{"formula": "B2NP", "sg": "P-4m2", "case": "(100) facet, 13.0 Å slab", "xc": "TPSS", "IP [eV]": 4.9}
{"formula": "iron(II) pyrophosphate", "sg": "C2/m", "case": "(010) facet, 11.9 Å slab", "xc": "HSE06", "maximum spin magnetic moment on a single atom [μB]": 3.553}